Simulation summary

With LDA, we obtain for Ca/Ti co-substituted wurtzite GaN with cation-site fractions of 8.33% Ca and 8.33% Ti ((0001) layer biaxially strained by -2%, one Ga40Ca4Ti4N48 quasirandom cell, no configurational averaging) (remark: not checked against measurements) a static permittivity perpendicular to c (at fixed strain) of 10.55 and a static permittivity along c (at fixed strain) of 13.18.
Calculations on an O atom (neighbours Ga at 1.86 Å (which has 4 O), Zn at 1.95 Å (4 O), Zn at 2.06 Å (4 O), Zn at 2.25 Å (5 O); 2.39 Å from the defect) at interstitial H (charge 0; as H on metal; nearest metals Zn at 1.8 Å, Ga at 2.8 Å, Zn at 2.9 Å, Zn at 3.0 Å and Zn at 3.2 Å) in amorphous indium gallium zinc oxide with an atomic ratio of In:Ga:Zn = 1:3:6 with LAK on r2SCAN geometries (remark: a learned potential made the glass; the structure isn't a minimum in HSE06; this form is never the stable one in HSE06) yield a net s spin on the atom (in its PAW sphere) of 0.003 electrons and a net p spin on the atom (in its PAW sphere) of 0.058 electrons.
Calculations on polar orthorhombic (Pca21) HfO2 with Sc on 6.25% of the cation sites and compensating vacancies on 1.56% of the O sites (no applied stress, random alloy modelled by one Hf30Sc2O63 SQS, single-domain, axis convention: 1 the longest axis, 3 parallel to P on the fluorite-referenced branch) with r2SCAN+rVV10 (remark: not checked against measurements) yield a piezoelectric constant d33 of -1.8 pm/V, a piezoelectric constant d31 of -2.2 pm/V, a piezoelectric constant d32 of -1.9 pm/V, a piezoelectric constant d15 of -2.2 pm/V, a piezoelectric constant d24 of 6.7 pm/V and a piezoelectric constant d33,f of a clamped film (along c) of -3.08 pm/V.
Calculations on the reaction Ru(Me-amd)2(CO)2(g) + 6 Al(CH3CH(CH2)CH3)3(g) → RuAl6(s) + 6 CH3CH(CH3)CH3(g) + 25/2 CH3C(CH2)CH3(g) + 2 CH3CHNCH3(g) + 2 CO(g) + 2 NH3(g) (Me-amd: N,N'-dimethylacetamidinate) with CCSD(T) with measured sublimation enthalpies and rev-vdW-DF2's formation energy of the solid yield a reaction enthalpy at 298 K of 1.73 eV.
Calculations on loss of one H atom from adsorbed Ru(C2H5)F4 to the surface, forming Ru(C2H4)F4* and H*, on Al-terminated RuAl(100) with harmonic transition-state theory on rev-vdW-DF2 (remark: this method missed its lab check on barriers) yield a log10 of the forward rate constant in s⁻¹ (200 °C) of -9.2, a log10 of the forward rate constant in s⁻¹ (300 °C) of -5.5, a log10 of the forward rate constant in s⁻¹ (400 °C) of -2.9 and a log10 of the backward rate constant in s⁻¹ (300 °C, per site at unit coverages) of -6.1.
With LAK on r2SCAN geometries, we obtain for an O atom (bonded to 1 In, 1 Ga and 1 Zn at 1.88 to 2.13 Å) in amorphous indium gallium zinc oxide with an atomic ratio of In:Ga:Zn = 1:1:2 (melt-quench model no. 1, without defects) (remark: such values missed their lab check; a learned potential made the glass; the sign means little, as η is near 1) a quadrupole coupling C_Q of ¹⁷O of -2.42 MHz.
With r2SCAN, we obtain for an O atom (bonded to 4 In; 2.90 Å from the defect) at an O vacancy (charge +2; the missing O was bonded to 4 In; nearest metals In at 2.0 Å, In at 2.1 Å, In at 2.3 Å, In at 2.6 Å and In at 3.4 Å) in amorphous In-Zn mixed oxide with a molar In-to-Zn ratio of 2:1 (remark: not checked against measurements; a learned potential made the glass; without the cell's charged background, about 0.2 eV higher per unit of positive charge; with the core hole its sign may differ) an initial-state O 1s binding-energy shift (relative to its element's mean in the defect-free film) of -0.50 eV and an initial-state O 1s binding-energy shift (relative to the same atom without the defect) of -0.02 eV.
Calculations on one N2 molecule in Si36F8O68 model of FSG (SiOF) containing 7 atom % F (at rest in the lowest-energy site of one cell, centered 3.04 Å from the nearest atom of the pristine glass, shortest contact N–F 3.05 Å) with r2SCAN+rVV10 (remark: the glass is a bond-switching model) yield a harmonic wavenumber of the guest with the glass held still (highest mode) of 2490 cm-1, a harmonic wavenumber of the guest with the glass held still (2nd highest mode) of 110 cm-1, a harmonic wavenumber of the guest with the glass held still (3rd highest mode) of 100 cm-1, a harmonic wavenumber of the guest with the glass held still (4th highest mode) of 70 cm-1 and a harmonic wavenumber of the guest with the glass held still (5th highest mode) of 30 cm-1.
With ωB97X-D3(BJ), we obtain for gaseous GaMe(NiPr2)⁺ (singlet, cation of: (diisopropylamido)(methyl)gallium) a Ga-C distance (center to ligand) of 1.906 Å, a Ga-N distance of 1.758 Å and a C-Ga-N angle of 180 degrees.
With r2SCAN, we obtain for the bound N–vacancy pair, with the vacancy on the Al site, in OsAl in Pm-3m (2 Al and 3 Os around N, with one Os hop giving V_Os + Os_Al) (remark: not checked against measurements; the lone vacancy reconstructs, with one Os atom moved from its own site to a site of Al) a binding energy of interstitial N to the vacancy (positive if they attract, without zero-point energy) of 0.80 eV and a binding energy of interstitial N to the vacancy (positive if they attract, with zero-point energy) of 0.79 eV.
With r2SCAN, we obtain for W migration by the interstitial mechanism in MoN in Pnma (axes b < c < a) a Bader charge of W (at the transition state) of 1.69 e, a magnetic moment of W (at the transition state) of 0.0 μB, a relaxation volume (at the transition state) of 25.2 Å³, a shortest W-N distance (at the transition state) of 2.07 Å and a shortest W-Mo distance (at the transition state) of 2.68 Å.
With B2GP-PLYP-D3(BJ)//ωB97X-D3(BJ), we obtain for gaseous IrO⁺ (quintet, cation of: iridium monoxide) (remark: the triplet is spin-contaminated, so the true gap may differ much) an electronic energy of the triplet relative to the quintet of 0.33 eV.
Calculations on an isolated Rh adatom at the B-type step (triangular microfacet) on Cu(111) with transition-state theory on r2SCAN+rVV10 (remark: this method missed its lab check on barriers; the adatom is metastable, as it's lower once it enters or rearranges the surface; the prefactor is assumed, and may be tenfold off; only a scale, as the barrier is under 3 kT) yield a rate per path of descending the step by exchange (25 °C) of 1.4e+12 s⁻¹, a rate per path of descending the step by exchange (100 °C) of 1.5e+12 s⁻¹, a rate per path of descending the step by exchange (250 °C) of 1.7e+12 s⁻¹ and a rate per path of descending the step by exchange (400 °C) of 1.8e+12 s⁻¹.
With r2SCAN, we obtain for vacancy-mediated migration of Cu in tungsten in Im-3m (substitutional on the W site, paired with V_W) a Bader charge of Cu (at the transition state) of -0.31 e, a magnetic moment of Cu (at the transition state) of 0.0 μB, a relaxation volume (at the transition state) of -8.1 Å³ and a shortest Cu-W distance (at the transition state) of 2.65 Å.
Calculations on Sb substituting for Zr in monoclinic zirconia (charge -1, atom: O with 3 Zr at 2.12 to 2.20 Å and 1 Sb at 2.60 Å, 2.6 Å from the defect) with r2SCAN yield a Bader charge of O (ground state) of -1.33 e and a change in the Bader charge of O (from the perfect crystal) of 0.03 e.
With HSE06+rVV10 on r2SCAN+rVV10 geometries, we obtain for Pt/h-BN (one Pt atom, pristine unsupported monolayer) (remark: the same calculation in r2SCAN+rVV10 missed its lab check) a binding energy (at its deepest site, against the free atom, positive if bound) of 1.55 eV and an energy relative to the free atom (at the transition state for passing through) of 4.56 eV.
With r2SCAN+rVV10//rev-vdW-DF2, we obtain for HI* + O* → OH* + I* on the silicon-terminated (10-12) surface of NbSi2 (remark: not checked against measurements; the surface itself rearranges) a reaction energy (each species adsorbed separately) of -1.32 eV.
Calculations on the aqueous cleavage of the Si-Si bond of Si(OSiH3)2(SiH3)-SiH3 (a cluster model of silicon under its native oxide) by F⁻ (plus 3 explicit H2O, etchant conc. 1 M, proceeding associatively) with ωB97M-V/SMD//B3LYP-D4 (remark: this method missed its lab check; no saddle was found, so a constrained structure stands in for it) yield a Gibbs energy of the first transition state relative to the separated reactants (Si-F forms, 25 °C) of 72.0 kJ/mol.
With RPBE//rev-vdW-DF2, we obtain for CoF3 in R-3c (remark: not checked against measurements; open d shells are described poorly without a U) an energy of formation of -1.59 eV/atom. In the lab, CoF3 (rhombic) shows a formation enthalpy of -811 kJ/mol.
Calculations on gaseous TiH2F (name: fluorodihydridotitanium) with B2GP-PLYP-D3(BJ)//ωB97X-D3(BJ) (remark: not checked against measurements) yield a vertical ionization energy of 9.17 eV, an adiabatic ionization energy (the cation is rearranged) of 7.47 eV, a vertical electron affinity of 0.81 eV, an adiabatic electron affinity of 1.06 eV and an anion vertical detachment energy of 1.37 eV.
With r2SCAN+rVV10//rev-vdW-DF2, we obtain for CN(ads) → C(ads) + N(ads) over Si-terminated Mo5Si3 (110) (remark: not checked against measurements) a reaction energy (each species adsorbed separately) of 0.00 eV.
Calculations on a free-standing (100) slab, 0.72 nm thick, of nickel disilicide in Fm-3m (5 atomic layers, symmetric Si termination) with r2SCAN yield a density of states at the Fermi level of 0.316 states/(eV atom).
Calculations on the gas-phase reaction [BaEt2]2 → 2 BaEt2 with a collision-limit estimate on CCSD(T)//PBE0-D3(BJ) (remark: not checked against measurements) yield a log10 of an upper bound on the high-pressure rate constant in s⁻¹ (200 °C) of -3.5, a log10 of an upper bound on the high-pressure rate constant in s⁻¹ (300 °C) of 0.5 and a log10 of an upper bound on the high-pressure rate constant in s⁻¹ (400 °C) of 3.3.
With HSE06, we obtain for Pd substituting for Si in α-quartz silica (N↑ − N↓ equivalent to 1 μB at q = -1 and 0 μB at q = -2, higher-lying local minimum at q = -1) (remark: a lower state was found) a transition level above valence band (-1/-2) of 4.97 eV and a transition level below conduction band (-1/-2) of 2.85 eV.